Ho4Rh7Ge6 in Im-3m | r²SCAN | temperature coefficient of resistance (TCR) at 300 K 0.36 % per K | volume resistivity at 77 K 8.1 μΩ·cm | resistivity of a 8 nm nanowire along the most favorable of the three axes at 300 K 72 μΩ·cm | current-weighted carrier mean free path ℓ (300 K) 5.0 nm | transport relaxation time τtr (Drude model, 300 K) 12 fs | electronic contribution to the thermal conductivity at 300 K (Wiedemann–Franz law) 14 W m⁻¹ K⁻¹
AgZnNiF6 in C2/c | r2SCAN+U | Ag-projected ⟨ωph⟩ 144 cm-1 | Zn-projected ⟨ωph⟩ 187 cm-1 | Ni-projected ⟨ωph⟩ 240 cm-1 | F-projected ⟨ωph⟩ 285 cm-1
KAu(NO3)4 in P21/c | r²SCAN | upper limit of the phonon spectrum 1618 cm-1 | highest zone-centre LO frequency 1618 cm-1 | average phonon frequency ⟨ω⟩ 538 cm-1 | equivalent Debye temperature for the first phonon frequency moment 1032 K | max. phononic bandgap width 322 cm-1 | E_ZPE 100.0 meV/atom
Cs2In3 in I4/mmm, p-type conduction | HSE06+SOC | maximum power factor divided by relaxation time at 300 K 5.8 ×10¹⁰ W/(m K² s) | maximum power factor divided by relaxation time at 600 K 11 ×10¹⁰ W/(m K² s) | maximum power factor divided by relaxation time at 900 K 17 ×10¹⁰ W/(m K² s)
Ba5Bi2O10 in Cc | r²SCAN | constant-volume specific heat (Cv, 298 K) 0.289 J g⁻¹ K⁻¹
GaAl4P5 in Imm2, at 600 K | r²SCAN | intragrain lattice thermal conductivity along a for a grain size of 100 nm 13 W m⁻¹ K⁻¹ | lattice thermal conductivity κL of an individual 100 nm crystallite along the b axis 6.4 W m⁻¹ K⁻¹ | lattice thermal conductivity along the c axis within a single 100 nm grain 8.4 W m⁻¹ K⁻¹
CuGaTeSe in Cc, holes | r2SCAN+SOC (remark: The undoped crystal's own electrons and holes change the coefficient by 10 μV/K or more up to 10¹⁹ per cm³ at 900 K, and the second set's often at heavier doping and lower temperature too. Those values hang on the gap, and on giving electrons and holes the same relaxation time. r2SCAN usually makes a gap too narrow. HSE06 gives these bands a gap of 1.26 eV) | peak thermoelectric power factor per relaxation time at 300 K for a thermopower magnitude of 100 μV/K or more 6.0 ×10¹⁰ W/(m K² s) | peak thermoelectric power factor per relaxation time at 600 K for a thermopower magnitude of 100 μV/K or more 27 ×10¹⁰ W/(m K² s)
Ba4SrTe5 in R-3m, at 300 K | r2SCAN+rVV10 | a-axis lattice thermal conductivity 6.1 W m⁻¹ K⁻¹ | lattice contribution to the b-axis thermal conductivity 6.1 W m⁻¹ K⁻¹ | κ_lat (c axis) 6.0 W m⁻¹ K⁻¹
YBiO4 in P2/c | r²SCAN (remark: without LO-TO splitting) | highest Γ-point phonon frequency 635 cm-1
SrY2O4 in Fd-3m | r²SCAN | Sr-projected ⟨ωph⟩ 147 cm-1 | Y-projected ⟨ωph⟩ 193 cm-1 | O-projected ⟨ωph⟩ 380 cm-1
CaTiN2 in Pmmn | r²SCAN | static dielectric constant ε0 29.1
alpha-gallium germanium telluride, at 600 K | r2SCAN+rVV10 | cubic-to-harmonic force ratio in percent at classical thermal displacements 23 | 100 × τ_4ph⁻¹/τ_total⁻¹ for heat-carrying modes 16 | Wigner coherence term as a percentage of total κL 1
GaAlTeO6 in P42nm | r²SCAN | piezoelectric stress coefficient e33 maximized over crystal orientation 0.03 C/m2 | maximum d33 over all directions 0.1 pC/N | highest shear-mode piezoelectric charge coefficient 0.2 pC/N | hydrostatic d coefficient magnitude 0.0 pC/N | longitudinal piezoelectric g constant maximised over direction 1.0 mV m/N | maximum piezoelectric coupling k² for the thickness mode 0.0 %
LiCdPO4 in Pna21 | r²SCAN | vibrational contribution to the free energy at 50 K 81 meV/atom | vibrational contribution to the free energy at 100 K 79 meV/atom | vibrational contribution to the free energy at 200 K 70 meV/atom | vibrational contribution to the free energy at 298 K 54 meV/atom | vibrational contribution to the free energy at 600 K -28 meV/atom | vibrational contribution to the free energy at 1000 K -190 meV/atom
HoAgTe2 in P-421m, n-type conduction | HSE06 | peak thermoelectric power factor per relaxation time at 300 K for a thermopower magnitude of 100 μV/K or more 8.8 ×10¹⁰ W/(m K² s) | peak thermoelectric power factor per relaxation time at 600 K for a thermopower magnitude of 100 μV/K or more 33 ×10¹⁰ W/(m K² s)
Cu2MnSnTe3S in Cm, at 300 K | r2SCAN+rVV10 | a-axis lattice thermal conductivity 5.4 W m⁻¹ K⁻¹ | lattice contribution to the b-axis thermal conductivity 4.8 W m⁻¹ K⁻¹ | κ_lat (c axis) 4.8 W m⁻¹ K⁻¹